Computed values

1. ilmenite-type ZnSnO3 (space group R-3), Fe substituting for Sn, 1 in 8: BLYP+U net spin magnetic moment per cell 3.999 μ_B, largest on-site spin moment 3.779 μ_B
2. GaS (space group R3̄m), substitutional Ta on the Ga site, 1 in every 14 substituted: r2SCAN+D3(BJ)-ATM net spin magnetic moment per cell 2 μ_B, largest on-site spin moment 0.978 μ_B
3. Cu₂InAlO₄ (space group Pmma), neutral antisite Cu on the In sublattice, calculated in a cell of 32 atoms: r²SCAN net spin magnetic moment per cell 2 μ_B, largest on-site spin moment 0.771 μ_B
4. Al₅As₃Se₃ (space group Pm), neutral vacancy on the As sublattice (site 2 of 2), calculated in a cell of 33 atoms: rMS-RPBEl net spin magnetic moment per cell 1 μ_B, largest on-site spin moment 0.085 μ_B
5. CuTiO₃ (space group P1̄), neutral antisite Ti on the Cu sublattice, calculated in a cell of 30 atoms: r2SCAN+rVV10 net spin magnetic moment per cell 0.972 μ_B, largest on-site spin moment 0.501 μ_B
6. YCuO3 (space group Pnma), neutral O vacancy (next to 1 Cu), 40-atom cell: r2SCAN+D3(BJ) net spin magnetic moment per cell 2 μ_B, largest on-site spin moment 0.477 μ_B
7. SnBr2 (space group P63/m), neutral Br interstitial, 36-atom cell: TASK net spin magnetic moment per cell 1 μ_B, largest on-site spin moment 0.237 μ_B
8. tetragonal perovskite SnTiO3 (space group P4mm), Al substituting for Sn, 1 in 8: GGA-PBEsol (remark: doubtful) net spin magnetic moment per cell 0.106 μ_B, largest on-site spin moment 0.011 μ_B
9. Ga₂AlP₂As (space group Pmm2), neutral vacancy on the Ga sublattice (site 4 of 4), calculated in a cell of 24 atoms: HSE (remark: doubtful) net spin magnetic moment per cell 0.250 μ_B, largest on-site spin moment 0.036 μ_B
10. Pb2OClI (space group C2/m), N substituting for O, 1 in 6: GGA-PBEsol net spin magnetic moment per cell 1 μ_B, largest on-site spin moment 0.435 μ_B
11. Fr2PdSe2 (space group Immm), As substituting for Se, 1 in 14: GGA-PBEsol net spin magnetic moment per cell 0.966 μ_B, largest on-site spin moment 0.260 μ_B
12. CrMnSe4, neutral Mn vacancy in a sheet, 36-atom cell: HSE net spin magnetic moment per cell 24.94 μ_B, largest on-site spin moment 3.598 μ_B
13. InGa₂PAs₂ (space group P3m1), substitutional C on the P site (site 2 of 2), 1 in every 8 substituted: r2SCAN+D3(BJ) (remark: doubtful) net spin magnetic moment per cell 0.499 μ_B, largest on-site spin moment 0.019 μ_B
14. GeS₂ (space group I4̄2d), substitutional Nb on the Ge site, 1 in every 10 substituted: DFT-LDA net spin magnetic moment per cell 1 μ_B, largest on-site spin moment 0.482 μ_B
15. CdZn₆O₇ (space group C2), substitutional N on the O site (site 1 of 4), dopant: N, 7.14%: MS-PBEl net spin magnetic moment per cell 1 μ_B, largest on-site spin moment 0.453 μ_B
16. Cu₂MnGeS₄ (space group Pmn2₁), neutral vacancy on the Ge sublattice, calculated in a cell of 32 atoms: GGA-PBEsol net spin magnetic moment per cell 16 μ_B, largest on-site spin moment 3.640 μ_B
17. CdZn3O4 (space group Pm), Cu substituting for Cd (site 2 of 2), 1 in 4: GGA-PBEsol net spin magnetic moment per cell 1.019 μ_B, largest on-site spin moment 0.558 μ_B
18. LiAgPb₂Cl₆ (space group R3), neutral vacancy on the Cl sublattice (site 1 of 2), calculated in a cell of 40 atoms: r²SCAN net spin magnetic moment per cell 1 μ_B, largest on-site spin moment 0.190 μ_B
19. CaY₂Se₄ (space group P2/m), neutral vacancy on the Se sublattice (5-fold site), calculated in a cell of 28 atoms: r2SCAN+D3(BJ) net spin magnetic moment per cell 0.000 μ_B, largest on-site spin moment 0.042 μ_B
20. Ru₅Ni₃ (space group P3m1), substitutional Cu on the Ru site (site 2 of 5), dopant: Cu, 5%: GGA-PBEsol (remark: doubtful) net spin magnetic moment per cell 1.469 μ_B
21. Ca2AuO2Br (space group R-3m), neutral H interstitial, 24-atom cell: GGA-PBEsol (remark: doubtful) net spin magnetic moment per cell 0.333 μ_B, largest on-site spin moment 0.052 μ_B
22. BeV₂O₆ (space group C2), substitutional N on the O site (site 3 of 3), dopant: N, 2.78%: GGA-PBEsol (remark: doubtful: the cell isn't fully relaxed) net spin magnetic moment per cell 1 μ_B, largest on-site spin moment 0.558 μ_B
23. fluorite CaF₂, substitutional Cr on the Ca site, 1 in every 8 substituted: DFT-LDA net spin magnetic moment per cell 4 μ_B, largest on-site spin moment 3.993 μ_B
24. KO₂Cl (space group Cmcm), substitutional Te on the Cl site, 1 in every 8 substituted: optB86b-vdW net spin magnetic moment per cell 1 μ_B, largest on-site spin moment 0.272 μ_B